DFT results

We ran GGA-PBE on an isolated sheet of WSSe [P-3m1] (3 monolayers) (remark: doubtful) and found that its CBM depth below vacuum is 4.3 eV.
When an isolated sheet of Mg$_4$CaZnCl$_{12}$ is calculated with GGA-PBEsol, the CBM depth below vacuum is 3.1 eV.
We ran GGA-PBE on S at the As position (next to 3 Al and 1 Ga) in CuPt-ordered Ga$_{0.5}$Al$_{0.5}$As (substituted fraction x = 1/14) and found that its a-axis lattice constant is 4.059 Å, its unit cell dimension c is 20.02 Å, its mean distance between the dopant and its 4 nearest neighbours is 2.501 Å and its volume change per atom is 0.106 %.
We ran GGA-PBEsol on the (10-10) surface of YPtGa [P-62m] (18.9 Å film) and found that its γ$_{surf}$ is 1.7 J m⁻².